Simulation summary

## hexagonal Pd<sub>2</sub>Si, single selenium impurity atom
r²SCAN results
remark: it replaces Si; with a chemical potential of -1.28 eV for the replaced atom
solution energy relative to the elemental solute: -0.09 eV

## B4 Ca1 Co4 La1 (P4/mmm), single chromium impurity atom
r²SCAN results
remark: it replaces Co; with a chemical potential of -0.12 eV for the replaced atom
solution energy relative to the elemental solute: 1.29 eV

## Bi5 Hf1 La3 (P6<sub>3</sub>/mcm), single silicon impurity atom
r2SCAN+rVV10 results
remark: it replaces Bi; with a chemical potential of -0.48 eV for the replaced atom
solution energy relative to the elemental solute: 0.26 eV

## orthorhombic CoSe2 (Pnnm), dilute Ta solute
r²SCAN results
remark: it replaces Co; with a chemical potential of -1.01 eV for the replaced atom
solution energy relative to the elemental solute: -0.85 eV

## ZrSn2 (Fddd), dilute Al solute
r²SCAN results
remark: it replaces Sn; with a chemical potential of -0.11 eV for the replaced atom
solution energy relative to the elemental solute: 0.06 eV

## Ni20Ga3B6 (Fm-3m), dilute Si solute
r²SCAN results
remark: it replaces Ga; with a chemical potential of -1.01 eV for the replaced atom
solution energy relative to the elemental solute: -1.20 eV

## HfTi3N4 (Pm-3m), dilute Al solute
r²SCAN results
remark: it replaces Hf; with a chemical potential of -2.08 eV for the replaced atom
solution energy relative to the elemental solute: -0.68 eV

## In1 La2 Ni2 (Pbam), single copper impurity atom
r²SCAN results
remark: it replaces Ni; with a chemical potential of -0.35 eV for the replaced atom
solution energy relative to the elemental solute: -0.24 eV

## Sn3Ge (P-4m2), dilute Zr solute
r²SCAN results
remark: it replaces Sn; with a chemical potential of 0.0 eV for the replaced atom
solution energy relative to the elemental solute: 1.05 eV

## rhombohedral graphite (C) (R-3m), dilute Al solute
r2SCAN+rVV10 results
remark: it replaces C
solution energy relative to the elemental solute: 5.88 eV
solution energy at the solubility limit: 6.27 eV
ΔV: 8.1 Å³ per solute atom
E<sub>bind</sub> of the solute with its most strongly bound neighboring vacancy: 7.68 eV

## B1 Si2 Ti6 (P-62m), single rhodium impurity atom
r²SCAN results
remark: it replaces Si; with a chemical potential of -2.23 eV for the replaced atom
solution energy relative to the elemental solute: -0.75 eV

## PrPdZn (P-62m), dilute Si solute
r²SCAN results
remark: it replaces Zn; with a chemical potential of -0.44 eV for the replaced atom
solution energy relative to the elemental solute: -0.81 eV

## Co2 Ge2 Sr1 (I4/mmm), single gallium impurity atom
r²SCAN results
remark: it replaces Ge; with a chemical potential of -0.37 eV for the replaced atom
solution energy relative to the elemental solute: 0.11 eV

## 4H-BaRuO<sub>3</sub> (P6<sub>3</sub>/mmc), single copper impurity atom
r²SCAN results
remark: it replaces Ru; with a chemical potential of -1.73 eV for the replaced atom
solution energy relative to the elemental solute: -0.69 eV

## Dy1 Ge1 Ti1 (P4/nmm), dilute B on the Ge site
r²SCAN results
remark: with a chemical potential of -2.39 eV for the replaced atom
solution energy relative to the elemental solute: -0.30 eV

## La3Ni3Zn (Cmcm), dilute Si solute
r²SCAN results
remark: it replaces Zn; with a chemical potential of -0.55 eV for the replaced atom
solution energy relative to the elemental solute: -1.63 eV